Computed values

At the r²SCAN level, the point defect Cd$_{Te}$ in α-tellurium(IV) oxide (1/16 substitution) shows a substitution energy of 2.31 eV.

According to HSE, Ge substituting for Al in Sc2VAlO6 [R3] (1 in 4) has a substitution energy of 4.69 eV.

According to HSE, Mn substituting for Ir in V6IrNi [Pm-3] (1 in 4) has a substitution energy of 3.32 eV.

At the PET-OMat-S+D3(BJ) (machine-learned potential) level, the point defect As$_{Se}$ (site 3 of 4) in ordered In$_{0.125}$Ga$_{0.875}$Se$_{0.5}$S$_{0.5}$ [Pm, monoclinic] (1/8 substitution) shows a substitution energy of 1.32 eV.

According to r²SCAN, the point defect Ni$_{Pd}$ in Sc$_2$RhPd [P4/mmm, tetragonal] (1/8 substitution) has a substitution energy of 0.98 eV.

At the MS1 level, Ga substituting for Pb in SrYPb6 [Fm-3m] (1 in 24) shows a substitution energy of 0.25 eV.

According to r²SCAN, the point defect In$_{Ge}$ (4-fold site) in Sr$_2$ScIr$_4$Ge$_3$ [P$\bar{4}$m2, tetragonal] (1/12 substitution) has a substitution energy of -0.20 eV.

According to PBEsol+D3(BJ), the point defect Cl$_{As}$ in zinc-blende indium monoarsenide (1/16 substitution) (remark: doubtful: it includes the strain energy of another functional's geometry) has a substitution energy of 0.66 eV.

According to rev-vdW-DF2, the point defect Mn$_{Ti}$ in Ti$_3$Sn [Pm$\bar{3}$m, cubic] (1/24 substitution) (remark: doubtful: it includes the strain energy of another functional's geometry) has a substitution energy of 1.01 eV.

At the r²SCAN level, the point defect Ge$_{Sb}$ in Ca$_3$InNSb$_2$ [Immm, orthorhombic] (1/10 substitution) shows a substitution energy of 1.62 eV.

At the HSE level, the point defect Pb$_{Ge}$ in Cu$_2$GeTe$_3$ (copper germanium telluride) [Cm, monoclinic] (1/5 substitution) (remark: doubtful: it includes the strain energy of another functional's geometry) shows a substitution energy of 0.13 eV.

According to r²SCAN, the point defect Ag$_{Pd}$ in B20 PdAl (1/16 substitution) (remark: doubtful) has a substitution energy of 1.45 eV.

According to PET-OMAD-S (machine-learned potential), the point defect Ga$_{Sn}$ in Mg$_3$Au$_4$Sn [Im$\bar{3}$m, cubic] (1/4 substitution) has a substitution energy of -0.26 eV.

At the r²SCAN level, the point defect Cl$_{O}$ in Bi$_3$Se$_3$O [P6$_3$/m, hexagonal] (1/4 substitution) (remark: doubtful) shows a substitution energy of 1.30 eV.

According to PET-OMat-S (machine-learned potential), the point defect Zn$_{Al}$ in 211 MAX phase Ta$_2$AlC (1/8 substitution) has a substitution energy of 0.55 eV.

At the PET-OMat-S (machine-learned potential) level, the point defect Co$_{Fe}$ in Fe$_2$AlSi [P4/mmm, tetragonal] (1/16 substitution) shows a substitution energy of -0.47 eV.

At the HSE level, the point defect Sb$_{Te}$ (site 1 of 2) in ordered ZnS$_{0.25}$Te$_{0.75}$ [Amm2, orthorhombic] (1/12 substitution) (remark: doubtful: it includes the strain energy of another functional's geometry) shows a substitution energy of 1.91 eV.

According to PET-MAD-S 1.6 (machine-learned potential), the point defect Br$_{S}$ (site 1 of 2) in SnPtS$_2$Te$_2$ [P3m1, trigonal] (1/8 substitution) (remark: doubtful: it includes the strain energy of another functional's geometry) has a substitution energy of 0.00 eV.

At the r²SCAN+D4 level, the point defect Se$_{Te}$ (site 1 of 2) in ordered Cd$_{0.25}$Zn$_{0.75}$S$_{0.5}$Te$_{0.5}$ [P3m1, trigonal] (1/8 substitution) shows a substitution energy of -0.63 eV.

According to HSE, the point defect Mg$_{Li}$ (site 3 of 3) in Li$_3$TaO$_4$ (trilithium tantalate) [P2/c, monoclinic] (1/12 substitution) (remark: doubtful: it includes the strain energy of another functional's geometry) has a substitution energy of 1.55 eV.

At the PET-OMat-S+D3(BJ) (machine-learned potential) level, Ti substituting for Hf in HfS3 [P21/m] (1 in 8) shows a substitution energy of 1.07 eV.

According to GGA-PBEsol, the point defect Te$_{As}$ (site 2 of 2) in In$_7$P$_3$As$_4$ [R3, rhombohedral] (1/8 substitution) (remark: doubtful) has a substitution energy of 0.14 eV.

According to r²SCAN+D3(BJ), the point defect P$_{Te}$ (site 2 of 2) in InGa$_2$TeSe$_2$ [P3m1, trigonal] (1/8 substitution) (remark: doubtful) has a substitution energy of 1.01 eV.

At the HSE level, the point defect Mo$_{La}$ in T′-phase lanthanum copper oxide (1/10 substitution) (remark: doubtful) shows a substitution energy of 3.79 eV.

At the r²SCAN+D4 level, F substituting for C (6-fold site) in Al6C3N2 [R-3m] (1 in 12) shows a substitution energy of -0.19 eV.

According to GAM, the point defect Si$_{Sb}$ in FrMnSb [P4/nmm, tetragonal] (1/8 substitution) (remark: doubtful: it includes the strain energy of another functional's geometry) has a substitution energy of 1.60 eV.

According to HSE, B substituting for Ga (site 4 of 4) in Ga4Al3N7 [Cm] (1 in 8) (remark: doubtful: it includes the strain energy of another functional's geometry) has a substitution energy of 0.36 eV.

At the PET-OMat-S (machine-learned potential) level, the point defect Ge$_{Sn}$ in Sr$_2$SnF$_8$ [C2/m, monoclinic] (1/4 substitution) shows a substitution energy of 0.22 eV.

At the r²SCAN+SOC level, the point defect Ca$_{Mg}$ (site 3 of 3) in ordered Mg$_{0.375}$Zn$_{0.625}$O [R3m, rhombohedral] (1/9 substitution) shows a substitution energy of 0.16 eV.

At the HSE level, the point defect N$_{C}$ (next to 6 Zr) in YZr$_3$C$_2$S$_2$ [P3m1, trigonal] (1/8 substitution) shows a substitution energy of -1.21 eV.

According to rMS-RPBEl, Sb substituting for Se (3-fold site) in V2Se3 [P21/m] (1 in 18) (remark: doubtful: it includes the strain energy of another functional's geometry) has a substitution energy of 1.60 eV.

According to GGA-PBEsol, the point defect Mo$_{In}$ (6-fold site) in Pt$_2$In$_3$ [P$\bar{3}$m1, trigonal] (1/18 substitution) has a substitution energy of 2.55 eV.